amorphous indium gallium oxide with an atomic In:Ga ratio of 1:2, Ga atom (bonded to 5 O; 3.14 Å from the defect) at interstitial H (charge -1; as H on metal; nearest metals Ga at 1.5 Å, Ga at 2.5 Å, Ga at 3.0 Å, Ga at 3.1 Å and Ga at 3.3 Å); HSE06 on r2SCAN geometries (remark: such values missed their lab check; a learned potential made the glass; usually not the lowest form at this charge); ⁷¹Ga quadrupole coupling constant (C_Q) -13.9 MHz
amorphous gallium zinc oxide with an atomic Ga:Zn ratio of 5:1, Ga atom (bonded to 4 O; to 5 O without the defect; 2.32 Å from the defect) at an O vacancy (charge +2; the missing O was bonded to 3 Ga; nearest metals Ga at 2.3 Å, Ga at 2.3 Å, Ga at 2.9 Å, Ga at 3.0 Å and Zn at 3.3 Å); HSE06 on r2SCAN geometries (remark: such values missed their lab check; a learned potential made the glass; includes a lasting rearrangement of the glass); ⁷¹Ga quadrupole coupling constant (C_Q) -24.5 MHz
amorphous indium gallium oxide with an atomic In:Ga ratio of 1:5, Ga atom (bonded to 4 O and 1 H; to 5 O without the defect; 1.93 Å from the defect) at interstitial H (charge -1; as H on metal; nearest metals Ga at 1.6 Å, Ga at 1.9 Å, Ga at 2.6 Å, Ga at 2.9 Å and Ga at 3.0 Å); LAK on r2SCAN geometries (remark: such values missed their lab check; a learned potential made the glass; usually not the lowest form at this charge); ⁷¹Ga quadrupole coupling constant (C_Q) 20.3 MHz
amorphous 1:4:1 indium-gallium-zinc oxide, Ga atom (bonded to 4 O; 2.96 Å from the defect) at an O vacancy (charge +2; the missing O was bonded to 2 Ga and 1 Zn; nearest metals Ga at 1.6 Å, Ga at 2.4 Å, Zn at 2.7 Å, Ga at 3.0 Å and Ga at 3.5 Å); LAK on r2SCAN geometries (remark: such values missed their lab check; a learned potential made the glass; includes a lasting rearrangement of the glass); ⁷¹Ga quadrupole coupling constant (C_Q) -12.1 MHz